Calculated properties

Task: estimate the r2SCAN meta-GGA result for Zr5Au3 in P63/mcm.
Answer: per-atom electron population of the occupied Zr(4d) states 3.1, Zr 4d-band center vs. EF (occupied states) -1.77 eV, per-atom electron population of the occupied Au(5d) states 9.4 and Au 5d-band center vs. EF (occupied states) -5.42 eV

Task: estimate the r2SCAN meta-GGA result for SrGa2Si2 in P-3m1.
Answer: volume-normalized absorption cross section of a small nanosphere in water (400–700 nm) 8.2 μm²/μm³ and volume-normalized absorption cross section of a small nanosphere in water (700–1350 nm) 2.6 μm²/μm³